First-principles data

Task: estimate the rev-vdW-DF2 with HSE06 band edges result for a substitutional rhodium impurity at the titanium site in rhombohedral BaTiO$_{3}$ (atoms exchanged with reservoirs of the pure elements) (remark: not checked against measurements).
Answer: E$_{form}$ (E$_{F}$ at midgap) 7.42 eV and equilibrium charge state for a mid-gap Fermi level -1 e

Q: What does r²SCAN with HSE06 band edges give for a substitutional erbium impurity at the cerium site in ceria (CeO$_{2}$) (atoms exchanged with reservoirs of the pure elements) (remark: the guest's 4f shell is frozen; not checked against measurements)?
A: The E$_{form}$ (E$_{F}$ at midgap) is 1.47 eV and the equilibrium charge state for a mid-gap Fermi level is -1 e.

Task: estimate the rev-vdW-DF2 with HSE06 band edges result for a substitutional rhodium impurity at the niobium site in ζ-Nb$_{2}$O$_{5}$ (atoms exchanged with reservoirs of the pure elements) (remark: not checked against measurements).
Answer: E$_{form}$ (E$_{F}$ at midgap) 8.33 eV and equilibrium charge state for a mid-gap Fermi level -1 e

Task: estimate the HSE06 result for Ir on Cd's site in wurtzite CdS (P63mc) (with the pure elements as reservoirs) (remark: a hybrid suits this metal reservoir poorly; not checked against measurements).
Answer: E$_{form}$ (E$_{F}$ at midgap) 3.10 eV, equilibrium charge state for a mid-gap Fermi level 0.00 e, formation energy at the VBM for charge state +2 1.71 eV, formation energy at the VBM for charge state +1 2.12 eV and formation energy at the VBM for charge state 0 3.10 eV

Q: What does rev-vdW-DF2 with HSE06 band edges give for a substitutional zinc impurity at the aluminum site in cubic Al$_{4}$Sb$_{3}$As (P$\bar{4}$3m) (ordered alloy, chemical potentials referenced to the elemental phases) (remark: not checked against measurements)?
A: The E$_{form}$ (E$_{F}$ at midgap) is 0.51 eV and the equilibrium charge state for a mid-gap Fermi level is -1 e.

Task: estimate the rev-vdW-DF2 with HSE06 band edges result for a nickel interstitial in luzonite Ga$_{3}$AlAs$_{4}$ (ordered alloy, chemical potentials referenced to the elemental phases) (remark: a lower state may be missing; not checked against measurements).
Answer: E$_{form}$ (E$_{F}$ at midgap) 1.46 eV and equilibrium charge state for a mid-gap Fermi level 0.00 e

Task: estimate the rev-vdW-DF2 with HSE06 band edges result for a manganese interstitial in zircon (ZrSiO$_{4}$) (atoms exchanged with reservoirs of the pure elements) (remark: a lower state may be missing; not checked against measurements).
Answer: E$_{form}$ (E$_{F}$ at midgap) 2.94 eV and equilibrium charge state for a mid-gap Fermi level 2 e

Task: estimate the rev-vdW-DF2 with HSE06 band edges result for a substitutional lead impurity at the germanium site in triclinic Ge$_{4}$Se$_{3}$S (P$\bar{1}$) (chemically ordered alloy, 2i position bonded to 1 sulfur and 2 selenium atoms at 2.53 Å on average, referenced to the pure elemental phases) (remark: not checked against measurements).
Answer: E$_{form}$ (E$_{F}$ at midgap) -0.36 eV and equilibrium charge state for a mid-gap Fermi level 0.00 e

Q: What does rev-vdW-DF2 with HSE06 band edges give for a substitutional iodine impurity at the selenium site in rock-salt PbSe (Fm$\bar{3}$m) (atoms exchanged with reservoirs of the pure elements) (remark: not checked against measurements)?
A: The E$_{form}$ (E$_{F}$ at midgap) is 0.33 eV and the equilibrium charge state for a mid-gap Fermi level is 1 e.

Q: What does HSE06 give for a substitutional gold impurity at the aluminum site in cubic InAl$_{3}$P$_{4}$ (P$\bar{4}$3m) (ordered alloy, chemical potentials referenced to the elemental phases) (remark: not checked against measurements)?
A: The E$_{form}$ (E$_{F}$ at midgap) is 2.95 eV, the equilibrium charge state for a mid-gap Fermi level is -1 e, the formation energy at the VBM for charge state +1 is 2.95 eV, the formation energy at the VBM for charge state 0 is 3.24 eV, the formation energy at the VBM for charge state -1 is 4.15 eV and the formation energy at the VBM for charge state -2 is 5.57 eV.

Task: estimate the r²SCAN with HSE06 band edges result for a substitutional bismuth impurity at the indium site in wurtzite InN (P6$_{3}$mc) (atoms exchanged with reservoirs of the pure elements) (remark: an unsure finite-size correction; not checked against measurements).
Answer: E$_{form}$ (E$_{F}$ at midgap) 0.72 eV and equilibrium charge state for a mid-gap Fermi level 2 e

Task: estimate the rev-vdW-DF2 with HSE06 band edges result for a substitutional silver impurity at the hafnium site in tetragonal HfO$_{2}$ (P4$_{2}$/nmc) (atoms exchanged with reservoirs of the pure elements) (remark: not checked against measurements).
Answer: E$_{form}$ (E$_{F}$ at midgap) 9.34 eV and equilibrium charge state for a mid-gap Fermi level -3 e

Q: What does r²SCAN+rVV10 with HSE06 band edges give for a substitutional erbium impurity at the antimony site in tellurantimony (Sb$_{2}$Te$_{3}$) (atoms exchanged with reservoirs of the pure elements) (remark: an unsure finite-size correction; the guest's 4f shell is frozen; not checked against measurements)?
A: The E$_{form}$ (E$_{F}$ at midgap) is -3.49 eV and the equilibrium charge state for a mid-gap Fermi level is 0.00 e.

Q: What does rev-vdW-DF2 with HSE06 band edges give for a substitutional silicon impurity at the zinc site in cubic Zn$_{4}$SeS$_{3}$ (P$\bar{4}$3m) (ordered alloy, chemical potentials referenced to the elemental phases) (remark: not checked against measurements)?
A: The E$_{form}$ (E$_{F}$ at midgap) is 1.89 eV and the equilibrium charge state for a mid-gap Fermi level is 2 e.

Q: What does HSE06 give for a silver interstitial in cubic GaAl$_{3}$P$_{4}$ (P$\bar{4}$3m) (ordered alloy, chemical potentials referenced to the elemental phases) (remark: a lower state may be missing; not checked against measurements)?
A: The E$_{form}$ (E$_{F}$ at midgap) is 2.08 eV, the equilibrium charge state for a mid-gap Fermi level is 1 e, the formation energy at the VBM for charge state +1 is 0.92 eV and the formation energy at the VBM for charge state -1 is 4.95 eV.

Q: What does HSE06 give for a substitutional niobium impurity at the aluminum site in monoclinic InAl$_{7}$N$_{8}$ (Cm) (at the 4b lattice site of an ordered alloy, with 4 nitrogen neighbours averaging 1.90 Å from the site, atoms exchanged with the pure elemental phases) (remark: a hybrid suits this metal reservoir poorly; not checked against measurements)?
A: The E$_{form}$ (E$_{F}$ at midgap) is 2.09 eV, the equilibrium charge state for a mid-gap Fermi level is 2 e, the formation energy at the VBM for charge state +2 is -2.45 eV, the formation energy at the VBM for charge state +1 is 0.11 eV and the formation energy at the VBM for charge state 0 is 3.51 eV.

Task: estimate the r²SCAN with HSE06 band edges result for Cd on In's site in InAl3As4 (P-43m) (an ordered alloy, with the pure elements as reservoirs) (remark: not checked against measurements).
Answer: E$_{form}$ (E$_{F}$ at midgap) 0.59 eV and equilibrium charge state for a mid-gap Fermi level -1 e

Q: What does r²SCAN+rVV10 with HSE06 band edges give for a substitutional manganese impurity at the zinc site in tetragonal MgZnSe$_{2}$ (P$\bar{4}$m2) (ordered alloy, chemical potentials referenced to the elemental phases) (remark: not checked against measurements)?
A: The E$_{form}$ (E$_{F}$ at midgap) is -0.28 eV and the equilibrium charge state for a mid-gap Fermi level is 0.00 e.

Task: estimate the HSE06 result for an oxygen interstitial in monoclinic BiSbTe$_{3}$ (P2/m) (ordered alloy, chemical potentials referenced to the elemental phases) (remark: an unsure finite-size correction; a lower state may be missing; not checked against measurements).
Answer: E$_{form}$ (E$_{F}$ at midgap) -0.48 eV, equilibrium charge state for a mid-gap Fermi level 0.00 e, formation energy at the VBM for charge state 0 -0.48 eV and formation energy at the VBM for charge state -2 0.23 eV

Q: What does rev-vdW-DF2 with HSE06 band edges give for a manganese interstitial in orthorhombic GeAsSe (Pnna) (atoms exchanged with reservoirs of the pure elements) (remark: a lower state may be missing; not checked against measurements)?
A: The E$_{form}$ (E$_{F}$ at midgap) is 0.76 eV and the equilibrium charge state for a mid-gap Fermi level is 2 e.

Task: estimate the HSE06 result for a substitutional beryllium impurity at the lanthanum site in hexagonal La$_{2}$O$_{3}$ (P$\bar{3}$m1) (atoms exchanged with reservoirs of the pure elements) (remark: a hybrid suits this metal reservoir poorly; not checked against measurements).
Answer: E$_{form}$ (E$_{F}$ at midgap) 4.05 eV, equilibrium charge state for a mid-gap Fermi level -1 e, formation energy at the VBM for charge state +3 2.42 eV, formation energy at the VBM for charge state +2 2.90 eV, formation energy at the VBM for charge state +1 3.83 eV and formation energy at the VBM for charge state -1 6.66 eV

Q: What does rev-vdW-DF2 with HSE06 band edges give for a substitutional iodine impurity at the sulfur site in triclinic Ge$_{4}$SeS$_{3}$ (P$\bar{1}$) (ordered alloy, Wyckoff position 2i, CN = 3 (Ge), d$_{avg}$ = 2.43 Å, Δμ = 0 relative to the pure elements) (remark: not converged with the cell's size; not checked against measurements)?
A: The E$_{form}$ (E$_{F}$ at midgap) is 1.07 eV and the equilibrium charge state for a mid-gap Fermi level is 1 e.

Q: What does rev-vdW-DF2 with HSE06 band edges give for a substitutional bismuth impurity at the selenium site in orthorhombic Sb$_{2}$Se$_{3}$ (Pnma) (substitutional on Wyckoff site 4c, surrounded by 3 antimony atoms at a mean 2.87 Å, atoms taken from and returned to the pure elements) (remark: a lower state may be missing; not checked against measurements)?
A: The E$_{form}$ (E$_{F}$ at midgap) is 1.14 eV and the equilibrium charge state for a mid-gap Fermi level is 1 e.

Task: estimate the r²SCAN with HSE06 band edges result for a substitutional hydrogen impurity at the oxygen site in orthorhombic MgZnO$_{2}$ (Pmc2$_{1}$) (ordered alloy, substitution at a 2a site surrounded by 2 magnesium and 2 zinc atoms on average 1.98 Å away, atoms exchanged with the pure elemental phases) (remark: not checked against measurements).
Answer: E$_{form}$ (E$_{F}$ at midgap) 3.53 eV and equilibrium charge state for a mid-gap Fermi level 1 e